DFT results

Formula; Space group; System; Functional; Result
BaO6PbSi2; Cmcm; neutral vacancy on the Pb sublattice (VPb), at the Pb-rich extreme; r2SCAN meta-GGA; E_f 6.5 eV
iron arsenide FeAs4; C2221; Te on the As site (TeAs), 8c site (0.18, 0.19, 0.62), most favorable growth conditions for this defect; r2SCAN with HSE06 band edges; E_form (EF at midgap) 0.47 eV
Co-Ni compound Co2Ni; Cmcm; (001) face, top layer Co2Ni, then Co2Ni; r2SCAN meta-GGA; average surface stress (fxx + fyy)/2 (positive in tension) 2.2 N/m
barium copper cadmium sulfide Ba2Cu2Cd2S5; C2/m; H interstitial defect (H_i), at the allowed chemical potentials that minimize its formation energy; r2SCAN with HSE06 band edges; "defect formation energy at the valence band maximum (q = +1) 0.52 eV; defect formation energy at the valence band maximum (q = 0) 1.55 eV; defect formation energy at the valence band maximum (q = -1) 2.62 eV"